{"compound": "the gas-phase protolysis Al(CH3CH(CH3)O)(CH3)(NH2) + NH3 → Al(CH3CH(CH3)O)(NH2)2 + CH4", "method": "transition-state theory with Eckart tunneling on ωB97M-V//ωB97X-D3(BJ)", "remark": "this method missed its lab check on rates", "common logarithm of the limiting high-pressure reaction probability per collision at 100 °C": -9.7, "common logarithm of the limiting high-pressure reaction probability per collision at 200 °C": -8.7, "common logarithm of the limiting high-pressure reaction probability per collision at 300 °C": -7.9, "common logarithm of the limiting high-pressure reaction probability per collision at 400 °C": -7.3}
{"compound": "hydroxylated monoclinic HfO2(-111), with 2.3 terminal OH, 2.3 bridging OH and 2.3 H2O per nm²", "system": "N atom (in C6H19HfN3; bonded to H, 2 C and Hf; donating an H bond to O) of reacted Hf(NMe2)4 (split into C6H19HfN3 (with H from the slab, on Hf and O) and C2H7N (with H from the slab, with no bond to the surface)), coverage 0.76 per nm²", "method": "r2SCAN ΔSCF on r2SCAN+rVV10 geometries", "remark": "not checked against measurements; other products may be lower", "core-level shift (CLS) of N 1s referenced to the N atom with 2 C and one Hf as nearest neighbors in an isolated Hf(NMe2)4 molecule [eV]": 1.93, "N 1s core-level shift in the initial-state approximation, referenced to N bonded to 2 C and Hf in gas-phase Hf[N(CH3)2]4 [eV]": 2.32, "N 1s final-state shift referenced to N bonded to 2 C and Hf in gaseous TDMAHf [eV]": -0.39}
{"compound": "amorphous Si46N32C26H28 (SiCN:H, [H] = 21 at.%)", "system": "reaction Si-C + H2 → Si-H + H-C of one molecule with one Si-C bond, site selected as typical, Si–C distance 1.91 Å, first shell of 2 N and 2 C for the attacked Si, 1 H and 3 Si for the leaving C, Si–C–neighbor angles 97°, 112°, 127°", "method": "PBE0-D3(BJ) on r2SCAN+rVV10 geometries", "remark": "not checked against measurements; the glass is a bond-switching model; this glass's gap and easiest reactions may be those of defects", "relative energy ΔE of the reactant complex (free gas + empty glass = 0) [eV]": -0.12}
{"compound": "Be atom inserted into amorphous Ru50Ti50", "system": "initially placed in the largest voids and relaxed, averaged over sites", "method": "PBEsol on r2SCAN geometries", "remark": "the same calculation in r2SCAN missed its lab check; a learned potential made the glass; the glass settled further at some sites; single hops understate the barrier to diffusion", "minimum single-hop barrier [eV]": 0.85}
{"compound": "p(2×2)-reconstructed Si(100) (initially bare, buckled dimers) after an uptake of 10.2 Cl atoms nm⁻²", "system": "one impact of a neutral 25 eV Xe atom, 0° incidence (along the normal), aimed 0.1 Å from the top Si atom, passing an Cl 1.0 Å above the top at 1.85 Å and an Si at the top at 0.10 Å, slab temperature 0 K, at the time the force on the projectile peaks", "method": "RPBE on r2SCAN geometries", "remark": "not checked against measurements; one trajectory, not a mean", "E_pot − E_pot(slab at rest, projectile at ∞) [eV]": 10.23}
{"compound": "polar orthorhombic (Pca21) HfO2 with Ce on 12.5% of the cation sites", "system": "(111) film at +2% biaxial strain, one quasi-random Hf28Ce4O64 cell, lowest unconstrained path found for polarization reversal in 32 formula units", "method": "r2SCAN+rVV10", "V‡ per cation site [Å³]": 34.66, "calculated band-gap energy (at the transition state) [eV]": 2.27}
{"compound": "V_O near the interface of amorphous HfO2 deposited on monolayer MoS2", "system": "4.3 Å inside amorphous HfO2 from interface 2, site coordinated by 4 Hf, Fermi level at the valence band maximum of single-layer MoS2, relative to O2 molecules", "method": "r2SCAN+rVV10", "remark": "one site in one model; includes a wider rearrangement of the stack; not converged with the cell's size; a lower structure may be missing; not checked against measurements", "defect formation energy in charge state +2 [eV]": 0.17}
{"compound": "α-Al2O3(0001) bearing 15.3 bridging OH per nm² (hydroxylated)", "system": "reaction O-H* + GeF4 → O-GeF3* + HF (first ligand exchange), 1.37 nm² supercell", "method": "RPBE//r2SCAN+rVV10", "remark": "r2SCAN+rVV10 missed its lab check on barriers; the path ends above the lowest product, and the step's own rise may be far lower", "overall energy barrier including desorption (largest rise from any state to a subsequent one) [eV]": 0.48}
{"compound": "P2O5-SiO2 glass with an atomic ratio Si:P of 8:1 (model composition Si32P4O74)", "system": "reaction Si-O + H2S → Si-SH + H-O of one molecule with one Si-O bond, lowest-lying among such bonds considered", "method": "r2SCAN on r2SCAN+rVV10 geometries", "remark": "the same calculation in r2SCAN+rVV10 missed its lab check on reaction energies; the glass is a bond-switching model", "overall reaction energy from the free gas molecule and guest-free glass to the product (negative if downhill) [eV]": 0.38}
{"compound": "Ni3Si", "space_group": "Pm-3m", "system": "Sn on Si's site", "method": "r²SCAN", "remark": "not checked against measurements", "heat of solution of tin (references: bulk Sn and bulk Si) [eV]": 1.60}
{"compound": "surface reaction SiH3CH3* → CH3* + SiH3* over Si-terminated tetragonal MoSi2(112) pre-covered by 2.4 adsorbed (CH3)3CN per square nanometre", "system": "surface cell area 1.65 nm²", "method": "RPBE//rev-vdW-DF2", "remark": "not checked against measurements", "reaction energy at infinite separation of the adsorbed species [eV]": 0.30}
{"compound": "Ir(CH2CHCH2)3* → Ir(CH2CHCH2)2* + CH2CHCH2* on NH/Ir(211) (NH precoverage = 7.7 nm⁻²)", "system": "surface cell area 1.82 nm²", "method": "rev-vdW-DF2", "remark": "this method missed its lab check on clean surfaces' barriers", "reaction barrier measured from the adsorbed reactant [eV]": 0.54, "saddle-point energy with respect to the gaseous reactant [eV]": -1.32, "ETS(covered) − ETS(clean), both relative to the gas phase [eV]": 3.99}
{"compound": "amorphous In-Ga-Zn-O (In:Ga:Zn = 2:3:1)", "system": "O atom (bonded to 1 In and 2 Ga at 1.86 to 2.11 Å), pristine, quenched model 3", "method": "LAK on r2SCAN geometries", "remark": "such values missed their lab check; a learned potential made the glass", "¹⁷O C_Q [MHz]": 5.54}
{"compound": "gas-phase dissociative electron attachment e⁻ + NiF(iPr-amd) → Ni(iPr-amd)⁻ (rearranged) + F", "system": "iPr-amd: N,N'-diisopropylacetamidinato", "method": "ωB97M-V//ωB97X-D3(BJ)", "remark": "not checked against measurements; spin-contaminated; lacks the spin-orbit correction", "thermodynamic energy threshold E_thr at 0 K [eV]": 4.59}
{"compound": "second transition state in the aqueous cleavage of the Si-N bond of Si(OSiH3)2(NH2)-NHSiH3 (a cluster model of silicon oxynitride) by HO2⁻ (keeping its O-O bond)", "system": "3 further explicit waters, etchant at 1 mol/L, associative path; at this point: H transfer", "method": "B3LYP-D4/C-PCM", "Si–N(leaving group) distance [Å]": 1.914, "imaginary frequency (absolute value) [1/cm]": 911}
{"compound": "2H-WSe2 (P63/mmc) with Sn on 4.17% of the W sites (6.7×10²⁰ cm⁻³)", "system": "bulk layered crystal, periodic array of neutral dopants, at the undoped r2SCAN+rVV10 lattice, site symmetry -6m2", "method": "r2SCAN+rVV10", "remark": "not checked against measurements; another form is close in energy, and other methods may prefer it", "eigenstrain perpendicular to the c axis [%]": 0.747, "fractional lattice constant change divided by dopant number density [Å³]": 6.02, "calculated bandgap shift caused solely by the dopants' lattice strain [eV]": -0.020}
{"compound": "Fe on Si's site near the interface of pseudomorphic Si0.75Ge0.25 on Si(001)", "system": "in Si0.75Ge0.25, 2.1 Å from interface 1, bonded to 4 Si atoms", "method": "HSE06", "remark": "one site in one model", "total spin magnetisation in charge state -1 [Bohr magnetons]": 5, "d(Fe–Si), shortest bond of the Fe atom, q = -1 [Å]": 2.388, "q_IAO(Fe), charge state -1 [e]": 1.03, "maximum on-site spin moment from Hirshfeld partitioning, on Fe, charge state -1 [Bohr magnetons]": 3.71}
{"compound": "H interstitial near the interface of fully strained In0.5Ga0.5As on InP(001)", "system": "3.4 Å into the InP from interface 1, bonded to 1 P at charge +1, bonded to 1 In at charge -1, Fermi level at the VBM of In0.5Ga0.5As, against H2 molecules", "method": "r²SCAN", "remark": "one site in one model; not checked against measurements", "defect formation energy in charge state 0 [eV]": 1.66}
{"compound": "Ga-Zn-O in the amorphous phase (Ga:Zn at. ratio 1:1)", "system": "Zn atom (bonded to 5 O; 3.00 Å from the defect) at interstitial H (charge -1; as H on metal; nearest metals Ga at 1.6 Å, Zn at 2.2 Å, Ga at 2.5 Å, Zn at 2.9 Å and Zn at 3.0 Å)", "method": "LAK on r2SCAN geometries", "remark": "such values missed their lab check; a learned potential made the glass; usually not the lowest form at this charge", "QCC C_Q for Zn-67 [MHz]": -17.0}
{"compound": "Mo2C (molybdenum carbide)", "space_group": "Pbcn", "system": "vacancy-mediated calcium diffusion, Mo-site substitution plus Mo vacancy, a < c < b cell convention", "method": "PBEsol on r2SCAN geometries", "remark": "not checked against measurements; activation energies built on it missed their lab check", "migration barrier Em (∥ [001]) [eV]": 3.81, "upper bound on the migration barrier within the (010) plane [eV]": 3.86, "upper bound on the barrier to 3D long-range migration, Em [eV]": 3.98, "highest saddle-point energy for solute jumps, relative to the most stable solute–vacancy pair [eV]": 2.81}
{"compound": "β-Si3N4(0001) surface with 6.0 NH2 and 6.0 NH groups per nm²", "system": "Hf atom (in a molecule with no bond to the surface; bonded to 2 Cl and 10 C) of intact adsorbed HfCp2Cl2, at a coverage of 0.67/nm²", "method": "HSE06 ΔSCF on r2SCAN+rVV10 geometries", "remark": "not checked against measurements; less sure for a transition metal in a compound", "core-level Hf 4f7/2 binding-energy shift (relative to Hf bonded to 2 Cl and 10 C in gaseous HfCp2Cl2) [eV]": -1.15}
{"compound": "Ta", "space_group": "P42/mnm", "system": "chromium at an interstitial site (Cr_i)", "method": "r²SCAN", "remark": "not checked against measurements", "E_sol(Cr) vs. bulk Cr [eV]": 2.75}
{"compound": "α-cristobalite SiO2(101) with 4.9 single silanols per nm²", "system": "reaction O-GeCl3* + H2O → O-GeCl2(OH)* + HCl (co-reactant's ligand exchange; following O-H* + GeCl4 → O-GeCl3* + HCl; the grafted Ge is bonded to one O of the surface), 1.63 nm² cell", "method": "HSE06-D3(BJ)//r2SCAN+rVV10 with a CCSD(T) cluster correction", "remark": "not checked against measurements", "E_ads before reaction (negative = bound) [eV]": -0.73, "net energy change from isolated reactants to isolated products [eV]": 0.03, "reaction energy from isolated reactants to adsorbed products (before desorption) [eV]": -0.38, "energy of desorption of the volatile reaction product [eV]": 0.41}
{"compound": "Pd segregant at the coincidence interface between Mo(110) and β-Si3N4(0001)", "system": "area per solute 1.05 nm², supercell with 15:2 surface cells, rotation angle 19.5°, in-plane strains in Si3N4 of 3.6% and 1.5%", "method": "PBEsol", "remark": "not checked against measurements; an idealized interface, with no sites tried inside the Si3N4", "segregation energy at the preferred site with respect to the substitutional position in bulk Mo (negative = exothermic) [eV]": -1.62}
{"compound": "bare Ge(100), with buckled dimers (p(2×2))", "system": "Cl atom (bonded to Ge of the surface) of reacted SiH3Cl (split into SiH3 (on Ge) and Cl (on Ge)), coverage 0.78 per nm²", "method": "r2SCAN ΔSCF on r2SCAN+rVV10 geometries", "remark": "not checked against measurements; other products may be lower", "Cl 2p3/2 XPS chemical shift referenced to the Cl atom bonded to Si in the free SiH3Cl molecule [eV]": -3.17, "initial-state component of the Cl 2p3/2 binding energy shift with respect to Cl bound to Si in gaseous SiH3Cl [eV]": -0.51, "final-state contribution to the Cl 2p3/2 core-level shift relative to Cl bonded to Si in gas-phase SiH3Cl [eV]": -2.66}
{"compound": "bare hexagonal La2O3(0001)", "system": "F atom (bonded to Mo; one of 3 alike) of intact adsorbed MoF6, coverage 0.83 per nm²", "method": "r2SCAN+rVV10", "remark": "partly dissociated, with a bond stretched by over 18%; at best metastable, as a reacted form is lower; a bond of the surface opens", "F–Mo bond length [Å]": 1.84, "Δz above the uppermost heavy atom of the adsorbate-free surface [Å]": 3.9}
{"compound": "ligand-transfer intermediate in the gas-phase reaction MoI4 + BCl3 → MoClI3 + BCl2I", "system": "on the triplet surface, with both reactant-side and product-side bonds", "method": "ωB97M-V//ωB97X-D3(BJ)", "remark": "not checked against measurements", "enthalpy relative to the separated reactants at 298 K [kJ mol⁻¹]": 19.0}
{"compound": "the reaction Al(C2H5)3* → Al(C2H5)2* + C2H5* on Al-terminated Al3Ta(110) precovered with 5.0 C2H5 per nm²", "system": "1.4 nm² cell", "method": "harmonic transition-state theory on r2SCAN+rVV10//rev-vdW-DF2", "remark": "the same calculation in rev-vdW-DF2 missed its lab check on clean surfaces' barriers; the layer rearranges into a higher form than its reference, and a lower one may exist; no saddle, and the path may rise further; may be too fast, as any rise to the separated fragments isn't counted", "log10 of the reactive sticking probability at 300 °C, assuming no blocking by the layer": -18.6}
{"compound": "Mg3CdTe4 (magnesium cadmium telluride)", "space_group": "P-43m", "system": "fluorine at an interstitial site (F_i), atomically ordered alloy", "method": "HSE06", "remark": "a lower state may be missing; this method missed its lab check", "maximum stable charge state, q_max [e]": 1, "q_min (lowest stable charge state) [e]": -1}
{"compound": "amorphous In-Ga-Zn-O (In:Ga:Zn = 1:4:1)", "system": "H atom (of a hydroxyl; nearest O at 0.981 and 1.96 Å; its O has Ga at 1.84 Å (which has 4 O), Zn at 2.05 Å (4 O)) at interstitial H (charge +1; as a hydroxyl; nearest metals Ga at 2.4 Å, Zn at 2.5 Å, Ga at 3.1 Å, Ga at 3.2 Å and Ga at 3.3 Å)", "method": "r²SCAN", "remark": "such values missed their lab check, which had only other elements; a learned potential made the glass; includes a lasting rearrangement of the glass", "NQCC C_Q for ²H [MHz]": 0.246, "quadrupolar asymmetry parameter ηQ": 0.11}
{"compound": "an extra Ag atom in amorphous HfO2", "system": "Fermi level at mid-gap", "method": "HSE06 on r2SCAN geometries", "remark": "not checked against measurements; a learned potential made the glass", "energetically favored charge state [e]": 1}
{"compound": "overall reaction Ru(PF3)5(g) + 15 HCHO(g) → Ru(s) + 15 CO(g) + 5 PH3(g) + 15 HF(g)", "method": "r2SCAN+rVV10//rev-vdW-DF2", "remark": "this method missed its lab check, putting depositions too far uphill", "Gibbs reaction energy at 300 °C, all gases at 1 bar each [eV]": -0.34}